Calculated properties

a-InGaZnO4 (cooling rate 3 K/ps), O atom (bonded to 1 In and 3 Zn; 3.49 Å from the defect) at an O vacancy with one H 2.2 Å away (charge -1; as H on metal; the missing O was bonded to 2 Ga and 1 Zn; the metals nearest to the vacant site are Ga at 1.6 Å, Ga at 1.6 Å, Zn at 2.1 Å, Ga at 3.2 Å and Zn at 3.4 Å) | r2SCAN (remark: not checked against measurements; a learned potential made the glass; metals trap two of the electrons, and in HSE06 such forms are almost never as stable as charge +1; without the cell's charged background, about 0.2 eV higher per unit of positive charge; with the core hole its sign may differ) | initial-state O 1s binding-energy shift (relative to its element's mean in the defect-free film): 0.37 eV | initial-state O 1s binding-energy shift (relative to the same atom without the defect): -0.01 eV
amorphous Ga-Zn-O with Ga:Zn = 1:5, O atom (bonded to 1 Ga and 3 Zn; 2.93 Å from the defect) at an O vacancy holding two H (charge +2; as one H on metal and a hydroxyl; the missing O was bonded to 4 Zn; nearest metals Zn at 1.9 Å, Zn at 1.9 Å, Zn at 2.3 Å, Zn at 2.9 Å and Zn at 3.1 Å) | r2SCAN (remark: not checked against measurements; a learned potential made the glass; without the cell's charged background, about 0.2 eV higher per unit of positive charge; with the core hole its sign may differ) | initial-state O 1s binding-energy shift (relative to its element's mean in the defect-free film): 0.79 eV | initial-state O 1s binding-energy shift (relative to the same atom without the defect): 0.15 eV
amorphous 2:3:1 indium-gallium-zinc oxide, O atom (bonded to 3 In and 1 Ga; 2.79 Å from the defect) at an O vacancy with one H 3.4 Å away (charge -1; as H on metal; the missing O was bonded to 2 In, 1 Ga and 1 Zn; the metals nearest to the vacant site are In at 1.5 Å, In at 1.8 Å, In at 2.6 Å, In at 2.8 Å and Ga at 3.4 Å) | r2SCAN (remark: not checked against measurements; a learned potential made the glass; metals trap two of the electrons, and in HSE06 such forms are almost never as stable as charge +1; without the cell's charged background, about 0.2 eV higher per unit of positive charge; with the core hole its sign may differ) | initial-state O 1s binding-energy shift (relative to its element's mean in the defect-free film): 0.46 eV | initial-state O 1s binding-energy shift (relative to the same atom without the defect): 0.17 eV
amorphous In-Ga-Zn oxide (In:Ga:Zn = 1:1:2), O atom (bonded to 1 In and 3 Zn; 2.81 Å from the defect) at an O vacancy with one H 4.8 Å away (charge -1; as H on metal; the missing O was bonded to 1 In and 2 Zn; the metals nearest to the vacant site are In at 1.4 Å, Zn at 2.0 Å, Zn at 2.5 Å, Zn at 3.1 Å and Zn at 3.3 Å) | r2SCAN (remark: not checked against measurements; a learned potential made the glass; metals trap two of the electrons, and in HSE06 such forms are almost never as stable as charge +1; without the cell's charged background, about 0.2 eV higher per unit of positive charge; with the core hole its sign may differ) | initial-state O 1s binding-energy shift (relative to its element's mean in the defect-free film): 0.40 eV | initial-state O 1s binding-energy shift (relative to the same atom without the defect): -0.03 eV
amorphous In-Ga-O with In:Ga = 1:2, O atom (bonded to 1 In and 2 Ga; 3.99 Å from the defect) at interstitial H (charge -1; as a hydroxyl; nearest metals Ga at 2.4 Å, Ga at 2.6 Å, In at 2.7 Å, Ga at 2.9 Å and In at 2.9 Å) | r2SCAN (remark: not checked against measurements; a learned potential made the glass; metals trap two of the electrons, and in HSE06 such forms are almost never as stable as charge +1; includes a lasting rearrangement of the glass; without the cell's charged background, about 0.2 eV higher per unit of positive charge; with the core hole its sign may differ) | initial-state O 1s binding-energy shift (relative to its element's mean in the defect-free film): 0.37 eV | initial-state O 1s binding-energy shift (relative to the same atom without the defect): 0.07 eV
amorphous 4:1:1 indium-gallium-zinc oxide, O atom (bonded to 1 In, 1 Ga and 1 Zn; to 2 In, 1 Ga and 1 Zn without the defect; 1.79 Å from the defect) at an O vacancy (charge +2; the missing O was bonded to 3 In and 1 Ga; nearest metals Ga at 2.3 Å, In at 2.6 Å, In at 2.6 Å, In at 2.6 Å and Zn at 2.7 Å) | r2SCAN (remark: not checked against measurements; a learned potential made the glass; without the cell's charged background, about 0.2 eV higher per unit of positive charge; with the core hole its sign may differ) | initial-state O 1s binding-energy shift (relative to its element's mean in the defect-free film): 0.27 eV | initial-state O 1s binding-energy shift (relative to the same atom without the defect): 0.10 eV
amorphous In-Ga-Zn oxide (In:Ga:Zn = 3:1:1), O atom (bonded to 2 In and 1 Ga; 1.82 Å from the defect) at interstitial H (charge +1; as a hydroxyl; nearest metals Zn at 2.4 Å, Zn at 2.4 Å, In at 2.7 Å, In at 2.9 Å and Ga at 3.0 Å) | r2SCAN (remark: not checked against measurements; a learned potential made the glass; without the cell's charged background, about 0.2 eV higher per unit of positive charge; with the core hole its sign may differ) | initial-state O 1s binding-energy shift (relative to its element's mean in the defect-free film): 0.43 eV | initial-state O 1s binding-energy shift (relative to the same atom without the defect): 0.22 eV
amorphous 1:3:2 indium-gallium-zinc oxide, O atom (bonded to 2 Ga and 2 Zn; 3.88 Å from the defect) at interstitial H (charge +1; as a hydroxyl; nearest metals Ga at 2.3 Å, Ga at 2.4 Å, Zn at 2.5 Å, Zn at 2.9 Å and Ga at 3.1 Å) | r2SCAN (remark: not checked against measurements; a learned potential made the glass; includes a lasting rearrangement of the glass; without the cell's charged background, about 0.2 eV higher per unit of positive charge; with the core hole its sign may differ) | initial-state O 1s binding-energy shift (relative to its element's mean in the defect-free film): 1.05 eV | initial-state O 1s binding-energy shift (relative to the same atom without the defect): 0.07 eV
amorphous form of Ga2O3, O atom (bonded to 3 Ga; 3.98 Å from the defect) at interstitial H (charge -1; as H on metal; nearest metals Ga at 1.5 Å, Ga at 2.4 Å, Ga at 3.1 Å, Ga at 3.2 Å and Ga at 3.3 Å) | r2SCAN (remark: not checked against measurements; a learned potential made the glass; usually not the lowest form at this charge; without the cell's charged background, about 0.2 eV higher per unit of positive charge; with the core hole its sign may differ) | initial-state O 1s binding-energy shift (relative to its element's mean in the defect-free film): -0.29 eV | initial-state O 1s binding-energy shift (relative to the same atom without the defect): -0.03 eV
amorphous 5:1:6 indium-gallium-zinc oxide, O atom (bonded to 2 In, 1 Ga and 1 Zn; 3.40 Å from the defect) at an O vacancy with one H 2.0 Å away (charge -1; as H on metal; the missing O was bonded to 1 In, 1 Ga and 1 Zn; the metals nearest to the vacant site are Zn at 1.6 Å, Ga at 1.7 Å, In at 2.3 Å, Zn at 3.4 Å and In at 3.4 Å) | r2SCAN (remark: not checked against measurements; a learned potential made the glass; it may ionize in a larger cell; metals trap two of the electrons, and in HSE06 such forms are almost never as stable as charge +1; without the cell's charged background, about 0.2 eV higher per unit of positive charge; with the core hole its sign may differ) | initial-state O 1s binding-energy shift (relative to its element's mean in the defect-free film): -0.14 eV | initial-state O 1s binding-energy shift (relative to the same atom without the defect): -0.27 eV
amorphous In-Ga oxide (In:Ga = 3:1), O atom (bonded to 1 In and 2 Ga; 2.80 Å from the defect) at interstitial H (charge -1; as a hydroxyl; nearest metals Ga at 2.3 Å, Ga at 2.4 Å, In at 2.8 Å, In at 3.0 Å and In at 3.1 Å) | r2SCAN (remark: not checked against measurements; a learned potential made the glass; it may ionize in a larger cell; metals trap two of the electrons, and in HSE06 such forms are almost never as stable as charge +1; without the cell's charged background, about 0.2 eV higher per unit of positive charge; with the core hole its sign may differ) | initial-state O 1s binding-energy shift (relative to its element's mean in the defect-free film): 0.11 eV | initial-state O 1s binding-energy shift (relative to the same atom without the defect): -0.24 eV
amorphous 1:1:4 indium-gallium-zinc oxide, O atom (bonded to 4 Zn; 2.80 Å from the defect) at an O vacancy holding one H (charge +1; as H on metal; the missing O was bonded to 1 In, 1 Ga and 2 Zn; nearest metals Ga at 1.8 Å, Zn at 2.0 Å, In at 2.5 Å, Zn at 2.6 Å and Ga at 3.2 Å) | r2SCAN (remark: not checked against measurements; a learned potential made the glass; without the cell's charged background, about 0.2 eV higher per unit of positive charge; with the core hole its sign may differ) | initial-state O 1s binding-energy shift (relative to its element's mean in the defect-free film): 0.24 eV | initial-state O 1s binding-energy shift (relative to the same atom without the defect): 0.30 eV
amorphous In-Ga oxide (In:Ga = 1:5), O atom (bonded to 1 In and 2 Ga; 2.99 Å from the defect) at an O vacancy holding two H (charge 0; as two H on metals; the missing O was bonded to 3 Ga; nearest metals Ga at 1.9 Å, Ga at 2.0 Å, Ga at 2.1 Å, Ga at 3.7 Å and Ga at 3.9 Å) | r2SCAN (remark: not checked against measurements; a learned potential made the glass; with the core hole its sign may differ) | initial-state O 1s binding-energy shift (relative to its element's mean in the defect-free film): 0.67 eV | initial-state O 1s binding-energy shift (relative to the same atom without the defect): -0.02 eV
amorphous In-Zn-O with In:Zn = 2:1, O atom (bonded to 3 In; 3.53 Å from the defect) at interstitial H (charge -1; as a hydroxyl; nearest metals In at 2.4 Å, In at 2.7 Å, In at 2.7 Å, In at 3.3 Å and In at 3.4 Å) | r2SCAN (remark: not checked against measurements; a learned potential made the glass; it may ionize in a larger cell; metals trap two of the electrons, and in HSE06 such forms are almost never as stable as charge +1; without the cell's charged background, about 0.2 eV higher per unit of positive charge; with the core hole its sign may differ) | initial-state O 1s binding-energy shift (relative to its element's mean in the defect-free film): -0.26 eV | initial-state O 1s binding-energy shift (relative to the same atom without the defect): -0.02 eV
amorphous In-Zn-O with In:Zn = 1:5, O atom (bonded to 2 In and 2 Zn; 3.78 Å from the defect) at two interstitial H from a split H2 (charge 0; as one H on metal and a hydroxyl; the metals nearest to either H are Zn at 1.6 Å, Zn at 2.4 Å, Zn at 2.5 Å, In at 2.6 Å and In at 2.7 Å) | r2SCAN (remark: not checked against measurements; a learned potential made the glass; includes a lasting rearrangement of the glass; with the core hole its sign may differ) | initial-state O 1s binding-energy shift (relative to its element's mean in the defect-free film): 0.33 eV | initial-state O 1s binding-energy shift (relative to the same atom without the defect): 0.08 eV
amorphous 3:1:2 indium-gallium-zinc oxide, O atom (bonded to 1 Ga and 3 Zn; 3.60 Å from the defect) at an O vacancy with one H 2.8 Å away (charge -1; as H on metal; the missing O was bonded to 2 In, 1 Ga and 1 Zn; the metals nearest to the vacant site are In at 1.5 Å, In at 2.1 Å, Zn at 2.2 Å, Ga at 2.2 Å and Ga at 3.4 Å) | r2SCAN (remark: not checked against measurements; a learned potential made the glass; metals trap two of the electrons, and in HSE06 such forms are almost never as stable as charge +1; without the cell's charged background, about 0.2 eV higher per unit of positive charge; with the core hole its sign may differ) | initial-state O 1s binding-energy shift (relative to its element's mean in the defect-free film): -0.11 eV | initial-state O 1s binding-energy shift (relative to the same atom without the defect): -0.04 eV